DFT results

r²SCAN molecular dynamics predicts that the recoil ejection of TiO3 from the surface of clean TiN(100) after replacing N with 2 O at 2.8 nm⁻² (one trajectory at a recoil energy of 19.26 eV, collective outward-normal kick to TiO3 including bridging ligands, 3 Ti-N and 8 O-Ti surface bonds, Ti 1.64 Å below the highest atom, 0.71 nm² cell, 0 K) has a Δz of TiO3 at 98.7 fs of 3.52 Å, a Δz of TiO3 at 127.68 fs of 4.02 Å and a Δz of TiO3 at 161.36 fs of 4.52 Å.